Calculated properties

formula & symmetry & case & functional & remark & result \\
\hline
amorphous In-Zn oxide (In:Zn = 5:1) & - & In atom (bonded to 5 O; to 6 O without the defect; 2.21 Å from the defect) at an O vacancy (charge 0; the missing O was bonded to 2 In and 2 Zn; nearest metals In at 1.6 Å, Zn at 1.9 Å, In at 2.2 Å, Zn at 2.7 Å and In at 3.8 Å) & DFT (r2SCAN) & such values missed their lab check, which had only other elements; a learned potential made the glass; it may ionize in a larger cell; the sign means little, as η is near 1 & ¹¹⁵In quadrupole coupling C_Q (eQV_zz/h) 222 MHz; EFG asymmetry parameter η 0.97 \\
chlorine diffusion along the Σ11 (113)[1-10] symmetric tilt grain boundary in face-centered cubic silver & - & - & DFT (r2SCAN) & this method missed its lab check & energy change on segregation from the lowest-energy site in bulk Ag (negative if energetically favourable) -0.20 eV \\
ferroelectric orthorhombic HfO$_{2}$ & - & $\mathrm{Al_{Hf}}$-$\mathrm{N_{O}}$ pair, defect charge +1, O site with CN = 3, C1 point symmetry & RPBE at r2SCAN's lattice & - & nitrogen–oxygen bond distance in the defect center 1.430 Å; mean Al–O distance (defect Al to 2 O neighbours) 1.847 Å \\
an extra Pt atom in hydrogenated amorphous silicon carbonitride (SiCN:H) with 39% H & - & charge +3, mean over cells' lowest sites & DFT (r2SCAN) & the glass is a bond-switching model; charge or spin leaves the guest in some cells & Bader charge of Pt -0.45 e; net spin magnetization 1 Bohr magnetons \\
clean (-111) face of ZrO$_{2}$ in the monoclinic phase & - & surface Zr atom (bonded to 6 O, and to N of the adsorbate; 0.8 Å below the adsorbate-free surface's top heavy atom; one of 2 alike) beside intact adsorbed Ta(NMe2)5, areal coverage of 0.75 per square nanometer & PBEsol ΔSCF on r2SCAN+rVV10 geometries & its lab check passed, but had no case like this; partly dissociated, with a bond stretched by over 18%; its calibration, in a metal, may not carry over; less sure for a transition metal in a compound & binding energy E$_{b}$ of the zirconium 3d5/2 level with respect to the vacuum level of the surface without adsorbates (calibrated to one measured line) 186.25 eV \\
ordered Mg$_{0.25}$Zn$_{0.75}$Se & P-43m & $\mathrm{As_{i}}$, ordered alloy & DD-RSH-CAM & a lower state may be missing; a further charge may be stable; this method missed its lab check & lowest thermodynamically stable charge state -1 e \\
zinc-blende GaAs & F-43m & vanadium (V, which isn't a vacancy) on Ga's site, charge -1, spin 3/2, about C3v symmetry, nucleus: As with 4 Ga at 2.44 to 2.45 Å, 6.31 Å from the atom with the most spin, mean of 3 alike & PBEsol on HSE06 geometries & - & spin density integrated over the atom's Voronoi cell 0.012 electrons \\
IrAl & Pm-3m & $\mathrm{I_{i}}$, most favorable site, I coordination: 2 Al + 4 Ir, host Al off-lattice, referenced to HI with H$_{2}$ as product & RPBE on rescaled r2SCAN geometries & not checked against measurements; the real crystal is probably full of vacancies, unlike this ideal one; the small cell strains the interstitial, raising its energy & solution energy without ZPE correction 13.01 eV; impurity solution energy after r2SCAN zero-point correction 13.05 eV \\
first transition state in the aqueous cleavage of the Si-O bond of Si(OH)-O at a corner of the cube Si8O12, whose other corners bear H (a cluster model of SiO2) by HF with H3O⁺ & - & 3 further explicit waters, etchant at 1 mol/L, its parts already together, associative path; at this point: Si-F forms and H transfer & B3LYP-D4/C-PCM & - & internuclear distance of the scissile Si–O bond to the leaving group 1.628 Å; imaginary frequency (absolute value) 255 cm-1; Si-F distance (forming bond) 2.148 Å; angle between the forming bond and the leaving-group bond 81 deg \\
diamond cubic Si & Fd-3m & Zn on Si's site next to interstitial C, net spin 1 μB at charge -1 and 0 μB at charge -2, in a metastable form at charge -1 & DFT (r2SCAN) & the same atoms are lower as another defect; such values missed their lab check & emission bandwidth at 0 K for hole capture by a center of charge -2 0.11 eV \\
α-cristobalite SiO$_{2}$(101) terminated by 4.9 non-geminal single silanol groups per nm² & - & reaction O-Cu(hfac)* + H2O → O-Cu(OH)* + Hhfac (co-reactant's ligand exchange; following O-H* + Cu(hfac)2 → O-Cu(hfac)* + Hhfac; the grafted Cu is bonded to one O of the surface), in-plane supercell area 1.63 nm² & r2SCAN+rVV10 & - & length of the newly formed Cu-O bond in the product 1.83 Å; length of the newly formed H-O bond in the product 0.97 Å \\
Y_Mo–H_ad defect pair in a free-standing trigonal-prismatic (2H) MoS$_{2}$ monolayer & - & - & rev-vdW-DF2 & the same atoms are lower as another defect; not checked against measurements & formation energy when neutral (from hcp Y, H2 gas and bcc Mo) 1.21 eV \\